{"compound": "orthorhombic scandium tantalate", "space_group": "Pnc2", "system": "scandium-site vanadium, defect formation energy minimized over growth conditions", "method": "r2SCAN with HSE06 band edges", "remark": "further charges may be stable", "E_form at the VBM (q = +2) [eV]": -4.89, "E_form at the VBM (q = +1) [eV]": -2.66, "E_form at the VBM (q = 0) [eV]": 0.22, "E_form at the VBM (q = -1) [eV]": 4.43}
{"compound": "Cu3In2GaSe6", "space_group": "C2", "system": "In on Cu's site, site 2b at 0 0.25 0.5, in the growth that favours it most", "method": "r2SCAN with HSE06 band edges", "remark": "further charges may be stable", "E_form at the VBM (q = +2) [eV]": -0.44, "E_form at the VBM (q = +1) [eV]": 0.48, "E_form at the VBM (q = 0) [eV]": 1.43}